Crystal; Space group; Functional; Result
LiTlPu₂O₈; No. 65; DFT (r2SCAN); E(VB) − E(VB−1) in the spin channel of the valence-band maximum 0.07 eV
CuU₃O₁₀; No. 2; DFT (r2SCAN); E(VB) − E(VB−1) in the spin channel of the valence-band maximum 0.21 eV
Tl₂YUSe₄; No. 10; r²SCAN+rVV10; E(VB) − E(VB−1) in the spin channel of the valence-band maximum 0.20 eV
Cs₂ZnMnCl₆; No. 225; r²SCAN+U+rVV10; E(VB) − E(VB−1) in the spin channel of the valence-band maximum 0.49 eV
TlCaUBr6; P-31c; r²SCAN+U; "E(VB) − E(VB−1) in the spin channel of the valence-band maximum 0.00 eV; depth of the opposite-spin valence-band top below the VBM 1.82 eV"
CsCo₂SbBr₈; No. 148; r²SCAN+U+rVV10; E(VB) − E(VB−1) in the spin channel of the valence-band maximum 0.05 eV
Gd3Ga5O12; Ia-3d; DFT (r2SCAN); E(VB) − E(VB−1) in the spin channel of the valence-band maximum 0.00 eV
MnVO4; Cmcm; r²SCAN+U; E(VB) − E(VB−1) in the spin channel of the valence-band maximum 0.56 eV
Li₂MnNpO₆; No. 146; DFT (r2SCAN); "E(VB) − E(VB−1) in the spin channel of the valence-band maximum 0.29 eV; depth of the opposite-spin valence-band top below the VBM 0.46 eV"
SrCr(AsO₄)₂; No. 12; r²SCAN+U; E(VB) − E(VB−1) in the spin channel of the valence-band maximum 0.23 eV
LiFeV(PO₄)₂(OH)₂; No. 1; r²SCAN+U; E(VB) − E(VB−1) in the spin channel of the valence-band maximum 0.46 eV
Na2Li2CoTeO6; C2; r²SCAN+U; E(VB) − E(VB−1) in the spin channel of the valence-band maximum 0.05 eV
ScIn₂CrS₆; No. 146; DFT (r2SCAN); E(VB) − E(VB−1) in the spin channel of the valence-band maximum 0.00 eV
AlTi₄Se₄S₄; No. 216; DFT (r2SCAN); E(VB) − E(VB−1) in the spin channel of the valence-band maximum 0.03 eV
Tl₂CoNp₃O₁₂; No. 12; DFT (r2SCAN); E(VB) − E(VB−1) in the spin channel of the valence-band maximum 0.00 eV
Rb2MnSnBr6; Fm-3m; r²SCAN+U+rVV10; E(VB) − E(VB−1) in the spin channel of the valence-band maximum 0.37 eV
Mn₆(PO₄)₄·H₂O; No. 9; r²SCAN+U; E(VB) − E(VB−1) in the spin channel of the valence-band maximum 0.01 eV
Zn₂MnTaO₆; No. 1; r²SCAN+U; E(VB) − E(VB−1) in the spin channel of the valence-band maximum 0.65 eV
TlCoNpS₃; No. 63; DFT (r2SCAN); E(VB) − E(VB−1) in the spin channel of the valence-band maximum 0.10 eV
Rb3Hg2NiF9; P-3m1; r²SCAN+U; E(VB) − E(VB−1) in the spin channel of the valence-band maximum 0.21 eV
AgCd₃Zr₃F₂₀; No. 176; DFT (r2SCAN); E(VB) − E(VB−1) in the spin channel of the valence-band maximum 0.17 eV
AgV₂(PO₄)₃; No. 167; r²SCAN+U; E(VB) − E(VB−1) in the spin channel of the valence-band maximum 0.00 eV
TlFeCl₅; No. 2; r²SCAN+U+rVV10; E(VB) − E(VB−1) in the spin channel of the valence-band maximum 0.02 eV
SrRhSbO6; P312; DFT (r2SCAN); E(VB) − E(VB−1) in the spin channel of the valence-band maximum 0.52 eV